First-principles data

a-SiO$_2$ (4.1 OH/nm²), N atom (in C6H14NSi; bonded to 2 C and Si; accepting an H bond from O) of the adsorbed product of the step O-H* + SiMe3(NC4H8) → O-SiMe2(NC4H8)* + CH4, surface coverage 0.69 nm⁻² / r2SCAN ΔSCF on r2SCAN+rVV10 geometries (remark: its lab check passed, but had no case like this; one small patch, and a learned potential made the glass; the surface is metastable, as it has a lower form; the product may have lower forms) / N 1s core ionization energy (relative to the vacuum level of the surface with no adsorbate, calibrated using one experimental peak): 404.20 eV
β-Si3N4(0001) with 6.0 NH2 and 6.0 NH per nm², surface N atom (bonded to 2 Si, and to Si of the adsorbate; 1.3 Å below the adsorbate-free surface's top heavy atom) beside the adsorbed product of the step N-H* + N-SiCl3* → (N)2SiCl2* + HCl (earlier: SiCl4 binds at N-H and loses Cl as HCl), coverage 0.67 per nm² / HSE06 ΔSCF on r2SCAN+rVV10 geometries (remark: its lab check passed, but had no case like this; the product may have lower forms) / N 1s core ionization energy (relative to the vacuum level of the surface with no adsorbate, calibrated using one experimental peak): 401.49 eV / N 1s core-level shift with respect to the substrate line: 1.05 eV
bare Mo(110) slab, N atom (bonded to O, and to 3 Mo of the surface) of intact adsorbed NO, surface coverage 0.89 nm⁻² / RPBE ΔSCF on r2SCAN+rVV10 geometries / N 1s XPS peak position on a Fermi-referenced binding-energy scale calibrated with one measured line: 398.12 eV
Ru(0001)-p(2×2)-O (θ = 1/4, hcp sites), N atom (bonded to 2 C and Si) of intact adsorbed SiMe3(NEt2), surface coverage 0.99 nm⁻² / r2SCAN ΔSCF on r2SCAN+rVV10 geometries (remark: its lab check passed, but had no case like this; the hole is probably overscreened in this small cell) / N 1s XPS peak position on a Fermi-referenced binding-energy scale calibrated with one measured line: 398.02 eV